DFT results

At the harmonic transition-state theory on r²SCAN+rVV10//rev-vdW-DF2 level, the reaction Mo((CH3)3CN)(N(CH3)2)* → Mo(N(CH3)2)* + (CH3)3CN* on Mo/N-terminated β-Mo2N(001) (remark: the same calculation in rev-vdW-DF2 missed its lab check on barriers; a much lower path may exist; an earlier saddle may be higher) shows a 300 °C reverse rate constant per site at unit coverages, log10(k/s⁻¹) of 8.5. According to harmonic transition-state theory on RPBE//rev-vdW-DF2, Al(CH3)2* + MoF6* → Al(CH3)2F* + MoF5* on Mo(111) has a 300 °C reverse rate constant per site at unit coverages, log10(k/s⁻¹) of -5.5. At the harmonic transition-state theory on r²SCAN+rVV10//rev-vdW-DF2 level, NiCl2* + Si* → NiCl* + SiCl* on Si-terminated NiSi2(111) (remark: the same calculation in rev-vdW-DF2 missed its lab check on barriers; the path may rise further; the barrier may be too low, as DFT didn't follow the whole path; only an estimate, as no saddle converged) shows a 300 °C reverse rate constant per site at unit coverages, log10(k/s⁻¹) of 6.9. At the harmonic transition-state theory on RPBE//rev-vdW-DF2 level, the formation of 2 O* from surface-bound O2 on the (0001) facet of Ru with C2H5 already adsorbed at an areal density of 5.9 nm⁻² (1.02 nm² cell) (remark: no saddle was found on the path) shows a 300 °C reverse rate constant per site at unit coverages, log10(k/s⁻¹) of -20.9. At the harmonic transition-state theory on RPBE//rev-vdW-DF2 level, RuH2(PF3)(a) → RuH2(a) + PF3(a) at the Al-terminated RuAl(100) surface (remark: an adsorbate has partly split) shows a 300 °C reverse rate constant per site at unit coverages, log10(k/s⁻¹) of 1.2. According to harmonic transition-state theory on rev-vdW-DF2, MoO2Cl2* + Si* → MoO2Cl* + SiCl* on Si-terminated Mo5Si3(110) (remark: this method missed its lab check on barriers) has a 300 °C reverse rate constant per site at unit coverages, log10(k/s⁻¹) of 3.0. At the harmonic transition-state theory on r²SCAN+rVV10//rev-vdW-DF2 level, AlH3F* + TiF3* -> TiHF3* + AlH2F* on γ-TiAl(110) with Al termination (remark: the same calculation in rev-vdW-DF2 missed its lab check on barriers; a bond is so stretched that an adsorbate may be little more than its pieces; the barrier may be far too high, as the path may not begin at the reactant's lowest pose; the path may not begin at the reactant's pose; the slab's lower magnetic state isn't used) shows a 300 °C reverse rate constant per site at unit coverages, log10(k/s⁻¹) of 4.9. According to harmonic transition-state theory on rev-vdW-DF2, the transformation of surface-bound Ta(NH)Cl4 into surface-bound Ta(HCl)NCl3 on the nitrogen-terminated (10-11) face of epsilon-TaN (remark: this method missed its lab check on barriers; the barrier may be too low, as DFT didn't follow the whole path; the barrier may be far too high, as the path may not begin at the reactant's lowest pose) has a log10 kr (s⁻¹) for the reverse reaction at 300 °C of -0.3. At the harmonic transition-state theory on r²SCAN+rVV10//rev-vdW-DF2 level, the reaction CH3C(CH)NC* → CH3CCH* + CN* on Ni/Si-terminated NiSi(111) (remark: the same calculation in rev-vdW-DF2 missed its lab check on barriers) shows a 300 °C reverse rate constant per site at unit coverages, log10(k/s⁻¹) of 0.8. At the harmonic transition-state theory on r²SCAN+rVV10//rev-vdW-DF2 level, TaH* + H* → Ta* + H2* on the silicon-terminated (10-12) surface of TaSi2 (remark: the same calculation in rev-vdW-DF2 missed its lab check on barriers) shows a 300 °C reverse rate constant per site at unit coverages, log10(k/s⁻¹) of 7.4. According to harmonic transition-state theory on r²SCAN+rVV10//rev-vdW-DF2, *WOCl4 → *WOCl3 + *Cl over W(110) (remark: the same calculation in rev-vdW-DF2 missed its lab check on barriers; it probably has a faster way to split; no saddle, as the path falls straight to the products) has a 300 °C reverse rate constant per site at unit coverages, log10(k/s⁻¹) of 1.9 and a log10 of the fraction of gas-phase collisions with the surface that lead to reaction at 300 °C of 0.0. According to harmonic transition-state theory on rev-vdW-DF2, Co(CH2CHCH2)(CO)3(a) → Co(CH2CHCH2)(CO)2(a) + CO(a) at the Si-terminated CoSi2(111) surface (remark: this method missed its lab check on barriers) has a 300 °C reverse rate constant per site at unit coverages, log10(k/s⁻¹) of -3.7 and a log10 of the fraction of gas-phase collisions with the surface that lead to reaction at 300 °C of -3.9. At the harmonic transition-state theory on optB88-vdW//rev-vdW-DF2 level, the reaction Al(C2H5)3* + TiCpCl3* → Al(C2H5)3Cl* + TiCpCl2* on Al-terminated Al3Ti(110) (remark: the same calculation in rev-vdW-DF2 missed its lab check on barriers; no saddle was found on the path; a reactant or product has no intact minimum) shows a 300 °C reverse rate constant per site at unit coverages, log10(k/s⁻¹) of 4.2. According to harmonic transition-state theory on optB88-vdW//rev-vdW-DF2, N(CH3)2* + SiI3* formation from SiI3N(CH3)2* on the (210) plane of TiSi with a terminating Si layer (unit cell edges b < c < a) (remark: the same calculation in rev-vdW-DF2 missed its lab check on barriers; an adsorbate has partly split; only an estimate, as no saddle converged; further bonds break past the saddle) has a 300 °C reverse rate constant per site at unit coverages, log10(k/s⁻¹) of -3.3. According to harmonic transition-state theory on optB88-vdW//rev-vdW-DF2, Al(CH3)2Cl* dissociation into Al(CH3)Cl* and CH3* on Co(0001) (remark: the same calculation in rev-vdW-DF2 missed its lab check on barriers; it probably has a faster way to split; only an estimate, as no saddle converged; a reactant or product has no intact minimum) has a 300 °C reverse rate constant per site at unit coverages, log10(k/s⁻¹) of -0.4. According to harmonic transition-state theory on optB88-vdW//rev-vdW-DF2, H transfer from adsorbed NH3 to adsorbed acac, giving Hacac* + NH2*, on Rh(211) (Hacac: acetylacetone (enol), acac: acetylacetonate) (remark: the same calculation in rev-vdW-DF2 missed its lab check on barriers) has a 300 °C reverse rate constant per site at unit coverages, log10(k/s⁻¹) of 4.8.